Calculations on the Ca-Cu-In compound CaCu2In in Pmma with DFT (r2SCAN) yield a density of 6.12 g/cm³, an energy above competing phases of 28 meV/atom, a cohesive energy of 3.35 eV/atom and a states at Fermi level of 0.39 per eV per atom.
Calculations on the nickel niobium selenide NiNb4Se8 in P63/mmc with r2SCAN+rVV10 yield a largest atomic moment of 1.14 μB, a magnetisation of 0.08 T, a size of the spin polarisation at Fermi level of 6 % and a lead of parallel spins over the best other order of 25 meV per magnetic atom.